Calculated properties

1. ferroelectric orthorhombic HfO2, Ta incorporated on the Hf sublattice neighboring Al incorporated on the Hf sublattice, energetically preferred configuration in each charge state: DD-r2SCAN (remark: the supercell may bias an open shell's anisotropy; not checked against measurements) lowest of the three principal elastic dipole components, charge -1, Fermi level pinned to the VBM (positive = lattice dilation) -10.1 eV, second-largest principal value of the elastic dipole tensor Pij at q = -1 with the Fermi level at the valence band edge (positive sign for expansion) -7.4 eV, highest elastic dipole principal value for the defect with charge -1, Fermi level at the top of the valence band (expansion positive) 2.6 eV
2. 4H-SiC (space group P63mc), Ga on Si's site next to vanadium (V, which isn't a vacancy) on Si's site, in its lowest form at each charge: HSE06 (remark: not checked against measurements) P_min (q = 0), lowest principal value of the elastic dipole tensor Pij (P > 0 for expansion) 5.4 eV, middle principal value of the elastic dipole tensor Pij at q = 0 (positive = expands the crystal) 10.3 eV, elastic dipole tensor, max. principal value (q = 0, > 0 for expansion) 10.9 eV
3. monoclinic Ga2O3, Zn incorporated on the Ga sublattice neighboring Ti incorporated on the Ga sublattice, energetically preferred configuration in each charge state: DD-r2SCAN (remark: not checked against measurements) P_min (q = 0), lowest principal value of the elastic dipole tensor Pij (P > 0 for expansion) 5.4 eV, middle principal value of the elastic dipole tensor Pij at q = 0 (positive = expands the crystal) 5.9 eV, elastic dipole tensor, max. principal value (q = 0, > 0 for expansion) 6.6 eV
4. alpha-Al2O3 (space group R-3c), C on O's site next to Zn on Al's site, in its lowest form at each charge: DD-r2SCAN (remark: the supercell may bias an open shell's anisotropy; not checked against measurements) lowest of the three principal elastic dipole components, charge +2, Fermi level pinned to the VBM (positive = lattice dilation) 6.1 eV, second-largest principal value of the elastic dipole tensor Pij at q = +2 with the Fermi level at the valence band edge (positive sign for expansion) 21.9 eV, highest elastic dipole principal value for the defect with charge +2, Fermi level at the top of the valence band (expansion positive) 26.2 eV
5. wurtzite GaN (space group P63mc), Be on Ga's site next to a vacancy of N, in its lowest form at each charge: r2SCAN (remark: not checked against measurements) P_min (q = 0), lowest principal value of the elastic dipole tensor Pij (P > 0 for expansion) -14.2 eV, middle principal value of the elastic dipole tensor Pij at q = 0 (positive = expands the crystal) -14.2 eV, elastic dipole tensor, max. principal value (q = 0, > 0 for expansion) -2.2 eV
6. AlN, Zr incorporated on the Al sublattice neighboring Y incorporated on the Al sublattice, energetically preferred configuration in each charge state: HSE06 (remark: not checked against measurements) lowest of the three principal elastic dipole components, charge -1, Fermi level pinned to the VBM (positive = lattice dilation) 12.1 eV, second-largest principal value of the elastic dipole tensor Pij at q = -1 with the Fermi level at the valence band edge (positive sign for expansion) 40.1 eV, highest elastic dipole principal value for the defect with charge -1, Fermi level at the top of the valence band (expansion positive) 41.6 eV